DFT results

| formula | space group | case | functional | remark | result |
|---|---|---|---|---|---|
| V3Al | Fm-3m | neutral Al vacancy, 32-atom cell, V-rich | LDA | doubtful: it includes the strain energy of another functional's geometry | formation energy 2.59 eV |
| K3ZnF6 | P-1, #2 | - | PBEsol+D3(BJ)+U | - | density of states within about 0.4 eV of the Fermi level 1.489 states/eV per atom |